An O atom (bonded to 2 In, 1 Ga and 1 Zn; 2.66 Å from the defect) at an O vacancy holding two H (charge 0; as two H on metals; the missing O was bonded to 2 In and 2 Zn; nearest metals In at 2.2 Å, In at 2.2 Å, Zn at 2.4 Å, Zn at 3.1 Å and Zn at 3.1 Å) in amorphous oxide with a metal composition of In:Ga:Zn = 2:1:3 was studied in HSE06 on r²SCAN geometries (remark: such values missed their lab check; a learned potential made the glass), where its ¹⁷O quadrupolar coupling constant C_Q equals -2.71 MHz.
Within rev-vdW-DF2, the band of the rock of CH3 bonded to Hf (the lower in wavenumber of 2 such; one mode per cell) at the reacting site after the step O-H* + Hf(MeCp)2Me(OMe) → O-Hf(MeCp)2Me* + MeOH on α-cristobalite SiO2(101) with 4.9 single silanols per nm² (1.6 nm² cell) (remark: not checked against measurements; the product may have lower forms) is found to have an IR intensity per cell from the dynamic dipole normal to the surface of 2.8 km/mol.
The boron–phosphorus complex (B(Si)–P(Si)) in zircon-type HfSiO4 (charge 0, Cs symmetry, local vibrational mode: the 6th highest of 6, mostly of atoms other than the defect's P and B, in a phonon gap) was studied in r2SCAN meta-GGA, where its fractional contribution to the mode's kinetic energy from the largest contributor of 4 oxygen atoms 1.51 Å from the defect's boron equals 0.24, its fractional contribution to the mode's kinetic energy from the 2nd largest contributor of 4 oxygen atoms 1.51 Å from the defect's boron equals 0.21, its proportion of the vibrational mode's kinetic energy carried by an O neighbour 1.51 Å away from the B of the defect (3rd greatest share of 4 such neighbours) equals 0.21 and its 4th largest fractional contribution to the kinetic energy of the mode among the 4 oxygen atoms 1.51 Å from the defect's boron atom equals 0.18.
Within DD-r²SCAN, Be on Si's site next to vanadium (V, which isn't a vacancy) on Si's site in 4H-SiC (P63mc) (in its lowest form at each charge) (remark: not checked against measurements) is found to have a (1-/0) level relative to the valence band maximum of 0.81 eV, a pressure coefficient of the (0/-1) transition level relative to the valence band maximum of -4 meV/GPa and a pressure coefficient of the depth of the (0/-1) charge transition level below the conduction band edge of 7 meV/GPa.
the gas-phase ion-pair formation e⁻ + WHEt5 → WEt5⁺ + H⁻ + e⁻ was studied in r²SCAN-D4//ωB97X-D3(BJ) (remark: not checked against measurements), where its thermodynamic energy threshold E_thr at 0 K equals 7.30 eV.
The scandium–vacancy complex (Sc(Zr)–v(O)) in baddeleyite (ZrO2) (charge +2, spin 1/2, on the O site with 3 Zr at a mean 2.09 Å, about C1 symmetry, nucleus: Sc with 6 O at 2.04 to 2.17 Å, part of the defect, 2.17 Å from the atom with the most spin) was studied in HSE06 hybrid DFT (remark: transition-metal guests' couplings missed their lab check), where its ⁴⁵Sc hyperfine tensor eigenvalue closest to zero equals -9.46 MHz, its scandium-45 principal hyperfine parameter of second-largest magnitude equals -14.0 MHz, its principal ⁴⁵Sc hyperfine coupling constant (largest in magnitude) equals -15.1 MHz and its core-polarisation contribution to A_iso(⁴⁵Sc) equals 1.36 MHz.
Within r²SCAN+rVV10, a C atom (in C5HF6O2; bonded to H and 2 C) of reacted hexafluoroacetylacetone (enol) (split into C5HF6O2 (on Hf) and H (on O)) on aminated m-HfO2(001) with 3.8 bridging NH2/nm² and 3.8 bridging OH/nm² (adsorption density 0.95 nm⁻²) (remark: the surface is metastable, as it has a lower form; other products may be lower) is found to have a C–H bond length of 1.08 Å, a C-C bond length (min) of 1.39 Å, a longest C–C bond length of 1.41 Å and a z coordinate relative to the highest non-hydrogen atom of the slab without adsorbate of 3.2 Å.
Within rev-vdW-DF2 on r²SCAN+rVV10 geometries, the reaction La-O + H2 → La-H + H-O of one molecule with one La-O bond in La2Si2O7 glass (at a representative 2.64 Å La–O bond, with the attacked La coordinated by 8 O, and the leaving O by 1 Si and 3 La at 94°, 98° and 113° to that bond) (remark: not checked against measurements; a learned potential made the glass; the search is unsure in glasses with a metal) is found to have an E(pre-reaction complex) − E(empty glass) − E(free molecule) of 0.10 eV.
Within vdW-DF2, ethanethiol on the bare IrO2(110) surface (coverage 0.83 per nm², reacted: split into C2H5S (on Ir) and H (on O), 1 S-H bond opened) (remark: the same calculation in r2SCAN+rVV10 missed its lab check; the thin slab distorts; other products may be lower) is found to have an adsorption energy of the reacted state relative to the gas-phase molecule (negative if exothermic) of -2.80 eV.
Within r²SCAN molecular dynamics, one impact of a neutral 25 eV Ar atom on amorphous Al2O3 with no surface termination (incident along the normal, aimed at a point 0.1 Å from the middle of the widest gap between the top atoms, trajectory axis 0.60 Å from O sitting 1.6 Å below the top and 1.78 Å from Al sitting 1.7 Å below the top, slab temperature 0 K, depth below the host's uppermost atom (above it counts as negative)) (remark: one trajectory, not a mean; a learned potential made the glass) is found to have a nearest-neighbor distance of the projectile at t = 1.2 fs of 3.35 Å, a nearest-neighbor distance of the projectile at t = 7.1 fs of 2.71 Å, a nearest-neighbor distance of the projectile at t = 13.1 fs of 2.11 Å, a nearest-neighbor distance of the projectile at t = 19.6 fs of 1.70 Å, a nearest-neighbor distance of the projectile at t = 21.2 fs of 1.69 Å and a nearest-neighbor distance of the projectile at t = 29.7 fs of 2.11 Å.
Be impurity in WSi2 (No. 139) (chemical-potential range limited by precipitation of the pure elements or by vacancies forming spontaneously, without other compounds as competing phases) was studied in optB86b-vdW on r²SCAN geometries (remark: the same calculation in r2SCAN missed its lab check; may not be converged with the cell's size; this route is in doubt), where its equilibrium activation energy Q for diffusion via Si vacancies in the W-rich limit, measured from its lowest-energy site equals 2.47 eV and its equilibrium activation energy for diffusion by the Si vacancy mechanism, relative to its most stable site (Si-rich limit) equals 2.93 eV.
the aqueous cleavage of the Si-O bond of Si(OH)3-OGe(OH)3 (a cluster model of SiGe's oxide) by HF with HCl (1 M pre-complexed etchant, +3 explicit H2O, associative route) was studied in ωB97M-V/SMD//B3LYP-D4 (remark: this method missed its lab check), where its ΔG‡ component at 25 °C from the electronic energy in vacuum equals -115.8 kJ mol⁻¹, its implicit-solvent correction to the activation free energy at 25 °C equals 80.9 kJ mol⁻¹, its zero-point correction to the Gibbs free energy barrier at 25 °C equals 23.3 kJ mol⁻¹, its thermal enthalpy term in the activation free energy at 25 °C equals -5.1 kJ mol⁻¹ and its entropic component of the activation free energy (−TΔS, 25 °C) equals 68.8 kJ mol⁻¹.
Within r²SCAN on HSE06 geometries, N on O's site next to N on O's site in Si2N2O (Cmc21) (charge +1, spin 1/2, about Cs symmetry, nucleus: O with 2 Si at 1.62 Å, 4.01 Å from the atom with the most spin) (remark: in a test radical the isotropic part was over 25% off the all-electron value) is found to have a Fermi contact hyperfine coupling a_iso of ¹⁷O of -0.93 MHz and an anisotropic part b of the ¹⁷O hyperfine interaction (A∥ = a_iso + 2b) of -0.75 MHz.
A Cl atom (bonded to Si and Co of the surface; one of 2 alike) of reacted SnCl4 (split into Cl2Sn (on Co and Si) and 2 × Cl (on Co and Si)) on CoSi2(111) without adsorbates, its outer trilayer consisting of one Co plane between two Si planes (adsorption density 0.91 nm⁻²) was studied in r²SCAN on r²SCAN+rVV10 geometries (remark: other products may be lower), where its Cl Bader charge (ground state) equals -0.67 e, its final-state Bader charge of Cl, including the core-hole charge equals -0.10 e, its increase in the adsorbate's Bader electron population with the core hole (an overestimate of the charge transfer) equals 0.51 and its initial-state ΔBE(Cl 2p3/2) range across like atoms (max − min) equals 0.07 eV.
Sn_Zn near the a-Al2O3/a-InGaZn4O7 interface (z = 2.7 Å into a-InGaZn4O7 (z = 0 at interface 2), bonding neighbors: 4 O) was studied in TASK (remark: one site in one model; one charge is only metastable; the glass itself may hold the carrier; the same calculation in HSE06 missed its lab check), where its Et − Ev (+2/+1), a-InGaZn4O7 equals 2.31 eV.
Interstitial Fe in zinc-blende GaAs (F-43m) (charge +2, spin 2, about C3v symmetry, nucleus: Fe with 4 As at 2.48 to 2.61 Å and 6 Ga at 2.86 to 3.00 Å, part of the defect and with the most spin) was studied in r²SCAN on HSE06 geometries, where its spin density integrated over the atom's Voronoi cell equals 3.196 electrons.
Within ωB97X-D3(BJ), the gas-phase reaction between W(CH3)6 and NH2 yielding W(CH2)(CH3)5 and NH3 by abstraction (remark: a species has a lower, rearranged form) is found to have a ΔSr(T = 298 K, P = 1 bar) of 22.5 J/(mol K) and a ZPE contribution to the enthalpy of reaction of 2.2 kJ mol⁻¹.
Within r2SCAN meta-GGA, an O atom (bonded to 1 In and 2 Ga; 2.89 Å from the defect) at interstitial H (charge -1; as H on metal; nearest metals In at 1.9 Å, In at 2.1 Å, Ga at 2.8 Å, In at 3.0 Å and Ga at 3.0 Å) in amorphous In-Ga-Zn oxide (In:Ga:Zn = 1:4:1) (remark: such values missed their lab check; a learned potential made the glass; usually not the lowest form at this charge) is found to have a ¹⁷O quadrupolar coupling constant C_Q of 5.08 MHz and a ηQ of 0.43.
Within binary-encounter-Bethe (BEB) theory on G0W0 levels//ωB97X-D3(BJ), gaseous Sc(vinyl)Cl2 (name: dichloro(vinyl)scandium) (remark: not checked against measurements) is found to have a σ_ion (total, electron impact, 100 eV) of 15.0 Å², a σ_ion (total, electron impact, 200 eV) of 11.6 Å², a σ_ion (total, electron impact, 500 eV) of 6.73 Å² and a σ_ion (total, electron impact, 1000 eV) of 4.05 Å².
gaseous InF2I (name: difluoroiodoindium) was studied in binary-encounter-Bethe (BEB) theory on G0W0 levels//ωB97X-D3(BJ) (remark: not checked against measurements), where its peak position of the electron-impact ionization cross section equals 83 eV.
Within LAK on r²SCAN geometries, an O atom (bonded to 3 Ga at 1.83 to 1.90 Å) in amorphous In-Ga oxide (In:Ga = 1:5) (defect-free, quenched sample 7) (remark: such values missed their lab check; a learned potential made the glass) is found to have a ¹⁷O quadrupolar coupling constant C_Q of 4.85 MHz.
thermal ALD of ScSi on Sc/Si-terminated ScSi(010) (axes c < a < b) from ScBr3, then Si2Cl6, then H2 (doses: 10 Pa for 2 s then 100 Pa for 10 s then 100 Pa for 10 s, with 5 s purges) was studied in a mean-field microkinetic model on rev-vdW-DF2 (worse than guessing on published processes) (remark: this model missed its lab check; the model has no silicide that is richer in Si; some by-products' volatility is assumed; no growth of ScSi, with solid ScCl3 favoured; that may be false, as this functional puts deposition too far uphill; growth may be false, as a reactant would probably just condense), where its net growth per cycle (GPC) of Sc at 100 °C equals 0.00 atoms/nm² and its net growth per cycle (GPC) of Sc at 200 °C equals 0.00 atoms/nm².
Within PBEsol on r²SCAN geometries, Y migration by the vacancy mechanism in RuTi (Pm-3m) (on Ti's site, paired with a vacancy of Ti) (remark: not checked against measurements; an upper bound; activation energies built on it missed their lab check) is found to have a 3D migration barrier of 2.64 eV and an energy of the highest solute–vacancy exchange transition state above the lowest-energy solute–vacancy pair of 1.71 eV.
cleavage of SiH2I2* into SiH2I* + I* on a Mo3Si(110) slab terminated by Si and pre-covered by 3.0 CO per nm² (in-plane cell area 1.35 nm²) was studied in rev-vdW-DF2, where its iodine-silicon distance in the activated complex (bond being broken) equals 2.93 Å, its ν‡ (magnitude of the imaginary frequency, fixed slab) equals 47 1/cm, its net atomic Bader charges summed over the adsorbate in the transition state equals -0.49 e and its ZPE(TS) − ZPE(reactant state) equals -0.02 eV.
Within r²SCAN+rVV10//rev-vdW-DF2, the reaction C2H4* → 2 CH2* on Ir(100) (remark: not checked against measurements) is found to have a ΔE of reaction with adsorbates at infinite separation of -0.10 eV.
Within rev-vdW-DF2//r²SCAN+rVV10, the reaction OH* + H2S → SH* + H2O (surface group's replacement) on (010)-oriented β-Ga2O3 with a hydroxylated surface, 5.8 terminal and 5.8 bridge-bonded OH per nm² (A = 1.37 nm² per surface cell) (remark: not checked against measurements; the barrier may be largely the molecule's release from another site) is found to have an activation energy from the adsorbed state of 0.35 eV, a relative energy of the transition state (zero = separated reactants) of -0.16 eV, a barrier for the back reaction of the adsorbed products of 0.40 eV and an overall barrier height, largest energy difference between any state and a later, higher one, counting desorption of 0.41 eV.
Within HSE06-D3(BJ) on r²SCAN+rVV10 geometries, a bilayer of GaSe-type GaInS2 (S-Ga-In-S from the bottom) on HfSe2 sliding from AbC AbbA to AbC BccB stacking (stacking written from the bottom layer up, anion sites capitalized, lattice mismatch fully accommodated by strain) (remark: not checked against measurements) is found to have a change in the potential step ΔV = V(vacuum above) − V(vacuum below) of -27.9 mV and a switchable 2D polarisation (half the magnitude of the change in vertical dipole per unit area) of 0.124 pC/m.
Within rev-vdW-DF2, the reaction Ti(CH3CH(CH3)O)4* → Ti(CH3CH(CH3)O)3(CH3C(CH3)O)* + H* on Si-terminated C54-TiSi2(111) precovered with 8.8 Si per nm² (in-plane cell area 1.82 nm²) (remark: this method missed its lab check on clean surfaces' barriers; the barrier may be too high, as the path starts above the reactants' lowest state; the search may have missed a lower arrangement of the layer) is found to have an energy barrier for the surface reaction from the adsorbed initial state of 1.75 eV and an ETS − E(gas-phase reactant) of -0.01 eV.
C on Ga's site with added H near the interface of Si3N4 on the polar faces of GaN (5.7 Å into the GaN from interface 1, the Ga face, (0001), of GaN against Si3N4) was studied in TASK (remark: one site in one model; the passivant doesn't stay bonded at the defect; the same calculation in HSE06 missed its lab check), where its thermodynamic charge transition level ε(+2/0) referenced to the GaN valence band maximum equals 1.87 eV.
An F atom (in F4W; bonded to W, and to Al of the surface; one of 3 alike) of the adsorbed product of the step WF5* → WF4* + F* (earlier: WF6 dissociates at its bond to F) on adsorbate-free Al(111) (adsorption density 0.91 nm⁻²) was studied in r²SCAN+rVV10 (remark: not fully relaxed in its magnetic state; may be in another magnetic state; the product may have lower forms), where its F–W bond length equals 2.03 Å, its F–Al bond length to the surface equals 1.89 Å and its z coordinate relative to the highest non-hydrogen atom of the slab without adsorbate equals 2.1 Å.
HCOOH(a) → COOH(a) + H(a) on Ru(10-15) precovered with 1.2 2,3-dimethylbutadiene/nm² (1.69 nm² cell, dmbd: 2,3-dimethylbutadiene) was studied in harmonic transition-state theory on RPBE//rev-vdW-DF2 (remark: an adsorbed state may be short-lived), where its base-10 logarithm of the forward reaction rate constant in s⁻¹ at 200 °C equals 9.6, its base-10 logarithm of the forward reaction rate constant in s⁻¹ at 300 °C equals 10.2 and its base-10 logarithm of the forward reaction rate constant in s⁻¹ at 400 °C equals 10.6.
Mg/Ti co-substituted wurtzite Al0.67Sc0.33N with cation-site fractions of 4.17% Mg and 4.17% Ti (zero external stress, single Al28Sc16Ti2Mg2N48 SQS cell, concerted ferroelectric switching via layered hexagonal geometry) was studied in r²SCAN+rVV10 (remark: not checked against measurements), where its polarization reversal barrier equals 53.2 meV per formula unit, its energy difference between the reversed and initial states at fixed dopant positions equals 7.1 meV per formula unit and its switched charge density along c divided by two (Ps) equals 106.8 μC/cm².